Formula	Case	Theory	Remark	Adsorption energy for molecular (undissociated) adsorption, negative if favorable [eV]
OH-terminated amorphous SiO2 (4.1 OH nm⁻²)	(cyclopentadienyl)tris(dimethylamido)hafnium adsorbed on a full inhibitor layer of trimethoxy(propyl)silane (bound by Si(nPr)(OMe)3 + H* → SiC5H13O2* + CH4O; 2.8 per nm²), less one molecule per cell,, A = 1.45 nm² per cell	optB88-vdW//r²SCAN+rVV10	not checked against measurements; one patch of a glass that a learned potential made; the adsorbed precursor has a lower state, perhaps behind a barrier; the slab has a lower form	-1.28